Al5P3As2 (R3m) (-1.2% biaxial strain in the (0001) plane) was studied in r2SCAN, where its strain energy equals 3.790 meV per atom and its mean in-plane stress σ∥ (positive = tensile) equals -2.388 GPa.
Within rVV10, Ga3Ge3S2Sb3Se (P31m, No. 157) (uniaxial strain ε = -2% along [11-20]) is found to have a strain energy of 2.159 meV per atom and a tension-positive uniaxial stress of -1.276 GPa.
Within HSE06, Mg3VO4 (P2/c) (-3.6% biaxial strain in the (100) plane, other dimensions held) (remark: doubtful: two programs disagree under PBEsol) is found to have a strain energy of 34.97 meV per atom.
C (Fd-3m, No. 227) (biaxial ε∥ = +3%, (110) plane) was studied in PBEsol, where its strain energy equals 36.69 meV per atom and its mean in-plane stress σ∥ (positive = tensile) equals 33.22 GPa.
Within GFN1-xTB (tight binding), Bi3SbSe2Te4 (R3m, No. 160) (uniaxial strain ε = +1.5% along [1-100]) is found to have a strain energy of 0.875 meV per atom and a tension-positive uniaxial stress of 0.662 GPa.
Within PBEsol, CdS4Se2Zn5 (P3m1, No. 156) (strained +3.38% in shear between [11-20] and [1-100]) is found to have a strain energy of 2.095 meV per atom and a shear stress of 0.941 GPa.
Within PBEsol, wurtzite InSb (biaxial ε∥ = -1.5%, (0001) plane) is found to have a strain energy of 4.612 meV per atom and a mean in-plane stress σ∥ (positive = tensile) of -1.451 GPa.
Within PET-OMat-S (machine-learned potential), rutile VO2 (P42/mnm) (+2% uniaxial strain along [110], other dimensions held) (remark: doubtful: it relaxed to a cell whose proportions differ from the given one's by over 8%) is found to have a strain energy of 5.811 meV per atom and a tension-positive uniaxial stress of 8.712 GPa.
Within vdW-DF2, RaSe3Sr2 (P-3m1, No. 164) (biaxial ε∥ = -1%, (11-20) plane) is found to have a strain energy of 1.765 meV per atom and a mean in-plane stress σ∥ (positive = tensile) of -0.757 GPa.
Within SevenNet-0 (machine-learned potential), chalcopyrite CuAlSe2 (I-42d) (+1% biaxial strain in the (100) plane) is found to have a strain energy of 0.923 meV per atom and a mean in-plane stress σ∥ (positive = tensile) of 0.661 GPa.
Within LDA, Ge3SeTe2 (P3m1, No. 156) (biaxial ε∥ = +2.4%, (0001) plane) is found to have a strain energy of 9.472 meV per atom and a mean in-plane stress σ∥ (positive = tensile) of 2.514 GPa.
Within GAM, CuGaHg2Se4 (I-4, No. 82) (strained +1.5% in shear between [110] and [001]) is found to have a strain energy of 0.485 meV per atom and a shear stress of 0.371 GPa.
gamma′-GaSe (R-3m, No. 166) (biaxial ε∥ = -4.5%, (0001) plane) was studied in rev-vdW-DF2, where its strain energy equals 38.77 meV per atom and its mean in-plane stress σ∥ (positive = tensile) equals -5.735 GPa.
Within MS0, BrCsF2 (R-3m, No. 166) (biaxial ε∥ = +1.5%, (0001) plane) is found to have a strain energy of 0.373 meV per atom and a mean in-plane stress σ∥ (positive = tensile) of 0.362 GPa.
CGa2S (I-42d, No. 122) (biaxial ε∥ = -1.2%, (100) plane) was studied in PET-OMAD-S (machine-learned potential), where its strain energy equals 2.696 meV per atom and its mean in-plane stress σ∥ (positive = tensile) equals -2.307 GPa.
O2Ti(B) (C2/m, No. 12) (uniaxial strain ε = -0.5% along [010]) was studied in PBEsol, where its strain energy equals 0.226 meV per atom and its tension-positive uniaxial stress equals -1.217 GPa.